Calculated properties

zincite (zinc oxide), Si-on-Zn substitution, charge state +2 by DFT-r2SCAN (remark: such values missed their lab check, which had only other elements) => mean initial-state Zn 2p binding energy shift of 3 atoms at 3.2 Å from the defect centre, relative to the pristine crystal 1.08 eV, mean initial-state Zn 2p binding energy shift of 9 atoms at 3.3 Å from the defect centre, relative to the pristine crystal 1.08 eV
monoclinic IGZO in P2/m, Se-on-O substitution, ordered Ga/Zn rows, defect charge +2, site: O, nearest neighbors: 2 × Ga at 1.90 Å, 2 × Zn at 1.99–2.34 Å by DFT-r2SCAN (remark: such values missed their lab check, which had only other elements) => initial-state Zn 2p core-level shift ΔEB with respect to the perfect crystal for the atom at 2.3 Å from the defect centre 1.87 eV, mean initial-state Ga 2p binding energy shift of 2 atoms at 2.4 Å from the defect centre, relative to the pristine crystal 1.00 eV, initial-state Zn 2p core-level shift ΔEB with respect to the perfect crystal for the atom at 3.0 Å from the defect centre 1.27 eV, initial-state In 3d core-level shift ΔEB with respect to the perfect crystal for the atom at 3.2 Å from the defect centre 0.76 eV, initial-state In 3d core-level shift ΔEB with respect to the perfect crystal for the atom at 4.0 Å from the defect centre 0.93 eV